DFT results

We ran transition-state theory on rev-vdW-DF2//r²SCAN+rVV10 on HfCl4 adsorbed on a full inhibitor layer of acetic acid (bound by AcOH → C2H3O2* + ½ H2; 7.2 per nm²), less one molecule per cell, on clean platinum (111) surface (lateral cell area: 1.67 nm²) (remark: not checked against measurements; with estimated vibrations) and found that its Arrhenius desorption activation energy of the intact molecule at 250 °C is 0.69 eV, its log10 k_des (k_des in s⁻¹) for desorption of the intact molecule at 150 °C is 8.9, its log10 k_des (k_des in s⁻¹) for desorption of the intact molecule at 250 °C is 10.5 and its log10 k_des (k_des in s⁻¹) for desorption of the intact molecule at 350 °C is 11.6.
When an isolated neutral N–Hg atom pair (classical trajectories on the repulsive branch of the lowest potential curve found, at the stated c.m. energy) is calculated with scalar-relativistic PBE0 (remark: not checked against measurements), the momentum-transport cross section for collisions at 100 eV is 2.98 Å², the momentum-transport cross section for collisions at 300 eV is 1.79 Å², the momentum-transport cross section for collisions at 1000 eV is 0.925 Å² and the momentum-transport cross section for collisions at 3000 eV is 0.440 Å².